Compound; Space group; Case; Functional; Remark; Result
solid Mg(tmeda)(hfac)2; -; molecular crystal, SG C2/c, 2 f.u./primitive cell; rev-vdW-DF2; "this method missed its lab check on differences between like compounds; melting and decomposition are ignored; this method overstates metal-organics' vapor pressures, on average over tenfold; this functional's sublimation energies depend on the pseudopotentials"; "base-10 logarithm of the vapor pressure in Pa at 25 °C -1.7; base-10 logarithm of the vapor pressure in Pa at 50 °C -0.1; base-10 logarithm of the vapor pressure in Pa at 100 °C 2.4; base-10 logarithm of the vapor pressure in Pa at 150 °C 4.3; temperature at which the vapour pressure of the solid reaches 1 Torr 367 K"
(O₂)_i in a-GaZnO (Ga:Zn = 5:1); -; void-adjacent site whose q = 0 configuration is triplet O₂ with neither O metal-bound; DD-PBE0; "a learned potential made the glass; not checked against measurements, and a related check on crystals missed; one site in one model"; "trap depth Ec − Et (0/-2) 1.57 eV; trap depth Ec − Et (0/-1) 1.76 eV"
GeSe in the amorphous state; -; reaction Ge-Se + H2 → Ge-H + H-Se of one molecule with one Ge-Se bond, one typical site, bond length 2.4 Å, attacked Ge bound to 2 Se and 2 Ge, leaving Se bound to 2 Ge with a bond angle of 96°; r2SCAN+rVV10; "not checked against measurements; a learned potential made the glass"; energy of the unreacted molecule adjacent to the bond vs. the isolated molecule and guest-free glass 0.06 eV
clean MgO(100); -; ordered monolayer of the carboxylic acid C5H10O2 (R-COOH → RCOO* + H*, R = butyl, H* on a surface anion), 3.25 molecules/nm², 2 per cell; rev-vdW-DF2; "this kind of calculation missed its lab check; such tilts were far too large"; average cant angle of the tails, measured from the surface normal 65 °
bare hexagonal La₂O₃(0001) surface; -; Cl atom (bonded to Hf, and to 2 La of the surface) of intact adsorbed HfCl4, surface coverage 0.83 nm⁻²; PBEsol ΔSCF on r2SCAN+rVV10 geometries; "not checked against measurements; a little less sure, as it converged slowly"; Cl 2p3/2 binding energy shift relative to Cl bonded to Hf in gas-phase HfCl₄ -2.77 eV
amorphous In-Ga-Zn oxide (In:Ga:Zn = 10:1:1); -; "O atom (bonded to 3 In; 2.90 Å from the defect) at an O vacancy with one H 2.7 Å away (charge -1; as H on metal; the missing O was bonded to 3 In; the metals nearest to the vacant site are Ga at 1.6 Å, In at 2.1 Å, In at 2.1 Å, In at 2.2 Å and In at 3.9 Å)"; r²SCAN; "not checked against measurements; a learned potential made the glass; it may ionize in a larger cell; metals trap two of the electrons, and in HSE06 such forms are almost never as stable as charge +1; without the cell's charged background, about 0.2 eV higher per unit of positive charge; with the core hole its sign may differ"; "initial-state O 1s binding energy relative to the average for oxygen in the defect-free film -0.01 eV; initial-state contribution to the O 1s binding energy shift, referenced to the same atom with no defect present 0.11 eV"
Ni atom dissolved interstitially in amorphous MgAl₂O₄; -; charge: 0, configurational average over supercells; DD-PBE0 on r2SCAN geometries; "not checked against measurements; a learned potential made the glass; an electronic state is unsure"; migration barrier over 10 Å from the lowest-energy site 2.28 eV
aqueous cleavage of the B-N bond of B(NH₂)₂-NHB(NH₂)₂ (a cluster model of boron nitride) by water, assisted by H₃PO₄; -; 3 extra explicit H2O, [etchant] = 1 M, associative pathway; ωB97M-V/SMD//B3LYP-D4; "this method missed its lab check; probably overstates the barrier, as another protonated group would leave first"; "gas-phase electronic energy component of the Gibbs free energy of activation at 25 °C 86.9 kJ/mol; continuum solvation term of the activation Gibbs energy ΔG‡ at 25 °C -7.5 kJ/mol; zero-point vibrational energy (ZPVE) contribution to the Gibbs energy of activation at 25 °C -13.9 kJ/mol; thermal enthalpy contribution to ΔG‡ at 25 °C -0.7 kJ/mol; −TΔ‡S (25 °C) 0.8 kJ/mol"
4H-SiC; -; vanadium dopant on a Si site complexed with a S dopant on a C site, 4H polytype, charge 0, spin 3/2, on the quasi-cubic site of C and the quasi-cubic site of Si, about Cs symmetry, nucleus: Si with 4 C at 1.81 to 1.91 Å, 3.2 Å from the atom with the most spin, mean of 2 alike; r2SCAN on HSE06 geometries; -; atomic spin population (Voronoi partitioning) 0.028 electrons
Rh(100) surface carrying 3.5 adsorbed chlorine atoms per nm², with no termination before adsorption; -; removal of one surface atom as RhCl3(g), 1.15 nm² slab cell; rev-vdW-DF2//r2SCAN+rVV10; "not checked against measurements; an upper bound"; removal energy of the most easily removed site found, with surface species providing any ligands 7.83 eV
one additional O atom incorporated in an amorphous TiB₂ matrix; -; mean across simulation boxes, uncorrected for zero-point motion; r²SCAN; "not checked against measurements; the glass itself settled at a site, which makes this unsure; a most stable site has a host atom moved to another place, and a lower one may have been missed; a learned potential made the glass"; E_sol (most stable site, per atom, vs. triplet O₂ gas) -3.93 eV
zinc blende GaAs; F4̄3m; Li interstitial complexed with a Mg dopant on a Ga site, charge 0, C2v symmetry, local vibrational mode: the 2nd highest of 6; r²SCAN; -; "fraction of the mode's kinetic energy localized on the defect's Li atom 0.84; mode kinetic energy fraction on As at 2.49 Å from the defect's Li 0.05; fraction of the mode's kinetic energy localized on the defect's Mg atom 0.03; mode kinetic energy fraction on As at 2.48 Å from the defect's Li 0.03; vibration angle of the defect's Li atom from a ⟨110⟩ direction 15 °"
amorphous indium gallium zinc oxide with an atomic ratio of In:Ga:Zn = 2:1:2; -; "Zn atom (bonded to 4 O; 2.61 Å from the defect) at an O vacancy (charge +2; the missing O was bonded to 2 In and 1 Zn; nearest metals In at 2.3 Å, Zn at 2.6 Å, Zn at 2.8 Å, In at 2.9 Å and Zn at 3.2 Å)"; LAK on r2SCAN geometries; "such values missed their lab check; a learned potential made the glass; the sign means little, as η is near 1"; ⁶⁷Zn NMR quadrupolar coupling parameter C_Q 19.1 MHz
Si–N scission by 2 HF(aq) in the Si(CH₃)₂(NH₂)-NHSiH₃ cluster representing SiCN; -; extra explicit H2O: 3, etchant: 1 mol/L, preassociated, mechanism: associative; ωB97M-V/C-PCM//B3LYP-D4; this method missed its lab check; relative Gibbs energy of the post-reaction complex (25 °C, separated reactants as zero) -70.6 kJ/mol
elementary step Cu(dmap)2* → Cu(CH₃N(CH₃)CH₂CH(CH₂)O)(dmap)* + H* over Al-terminated θ-phase CuAl₂(001) carrying 5.5 C₂H₅ nm⁻²; -; 1.83 nm² cell, dmap: 1-dimethylamino-2-propoxide; harmonic transition-state theory on r2SCAN+rVV10//rev-vdW-DF2; "the same calculation in rev-vdW-DF2 missed its lab check on clean surfaces' barriers; the surface itself rearranges; the layer rearranges into a higher form than its reference, and a lower one may exist; may be too fast, as any rise to the separated fragments isn't counted"; log10 of the probability of reaction per impinging gas molecule at 300 °C, provided the layer does not block it -10.8
decomposition of SiH₃CH₃* to CH₃* + SiH₃* on Cp-covered Ni/Si-terminated NiSi(111) at 1.9 Cp/nm²; -; slab cell with a surface area of 1.54 nm²; RPBE//rev-vdW-DF2; "the clean surface was searched harder than the layer; only an estimate, as no saddle converged; the clean surface's cell may differ in width; it binds differently on the clean surface"; TS energy shift, covered minus clean surface, gas-referenced -0.26 eV
hydroxylated rutile SnO2(110), with 4.7 terminal OH and 4.7 bridging OH per nm²; -; reaction O-H* + Sn(OtBu)4 → O-Sn(OtBu)3* + tBuOH (first ligand exchange), 1.29 nm² cell; HSE06-D3(BJ)//r2SCAN+rVV10; "not checked against measurements; sensitive to the slab's thickness"; "reaction energy from separated reactants to separated products -0.75 eV; reaction energy for the lowest-energy site found, between separated reactants and separated products -1.28 eV; reaction energy to the adsorbed product state, referenced to the separated reactants, before desorption -1.37 eV; energy cost of desorbing the gaseous product from the surface 0.63 eV"
amorphous indium gallium zinc oxide with an atomic ratio of In:Ga:Zn = 1:3:6; -; "H atom (neighbours Ga at 1.70 Å (which has 3 O), Zn at 1.72 Å (3 O); nearest O at 2.73 and 2.73 Å) at an O vacancy holding one H (charge +1; as H on metal; the missing O was bonded to 1 Ga and 2 Zn; nearest metals Zn at 1.8 Å, Ga at 1.8 Å, Ga at 2.8 Å, Zn at 2.9 Å and Zn at 3.4 Å)"; HSE06 on r2SCAN geometries; "such values missed their lab check, which had only other elements; a learned potential made the glass"; "²H quadrupole coupling constant C_Q 0.085 MHz; asymmetry parameter of the nuclear quadrupole interaction 0.08"
the reaction CH3NC(CH3)NCH* → CH3NC(CH3)NC* + H* on Co(0001); -; -; RPBE//rev-vdW-DF2; not checked against measurements; reaction energy E_rxn, non-interacting separate adsorbates -0.34 eV
bare wurtzite ZnO(10-10); -; "N atom (in C6H18N3Sn; bonded to 2 C and Sn, and to Zn of the surface; one of 2 alike) of the adsorbed product of the step Sn(NMe2)4 → Sn(NMe2)3* + NMe2*, coverage 0.75 per nm²"; r2SCAN ΔSCF on r2SCAN+rVV10 geometries; "not checked against measurements; the product may have lower forms"; "N 1s core-level shift relative to N bonded to 2 C and Sn in gas-phase Sn(NMe2)4 0.66 eV; initial-state shift ΔE_init(N 1s) relative to N bonded to 2 C and Sn in a free Sn(NMe2)4 molecule 2.00 eV; final-state (screening) part of the N 1s shift relative to N bonded to 2 C and Sn in gaseous Sn(NMe2)4 -1.34 eV"
H/Ge(111) at a coverage of one H on every top-layer Ge atom; -; etch step (*Ge)Si(OH)3 + HF(g) + H2O(g) → *GeH + H2O(g) + SiF(OH)3(g) (HF breaking the last Si-Ge back bond, with H2O as the proton's relay), A_cell = 1.25 nm²; HSE06-D3(BJ)//r2SCAN+rVV10; its k-points omit Γ, so the gap may be too wide; "calculated gap between the highest occupied and lowest unoccupied levels of the thin slab before reaction, including surface states 1.82 eV; highest occupied level of the slab relative to the vacuum level before reaction -4.78 eV; lowest unoccupied orbital energy of the initial slab on the absolute vacuum scale -2.96 eV; calculated post-step slab gap (thin slab, incl. surface states, free of gaseous products) 1.82 eV; slab HOMO energy vs. vacuum after reaction, with any gas-phase product removed -4.87 eV; vacuum-referenced energy of the slab's lowest unoccupied state after reaction and desorption of any volatile product -3.05 eV"
HfF₄(100) facet; -; reaction Hf(THF)2* + 4 F* → Hf vacancy + HfF4(THF)2(g) at a top Hf atom (originally bonded to 6 F), 1.52 nm² slab cell; ωB97M-V//r2SCAN+rVV10; not checked against measurements; energy change on desorption of the etch product 4.53 eV
AlN(0001) with 2.0 × 10¹⁴ HCl/cm² adsorbed on an initial termination of 75% Al–OH and 25% Al–H₂O; -; 1.00 nm² slab cell; RPBE//r2SCAN+rVV10; "a rebuilt layer, which a real surface needn't reach; the polar slab has an unscreened field; the starting surface has a lower form"; shift of the vacuum level from the unmodified surface, relative to the potential deep in the slab 1.28 eV
HfN; Fm3̄m; Ge diffusion via vacancies, substitutional on the N site, paired with V_N; r²SCAN; "not checked against measurements; activation energies built on it missed their lab check"; "Em (3D) 3.59 eV; E_saddle,max (solute hops) − E_min (solute–vacancy pair) 3.59 eV"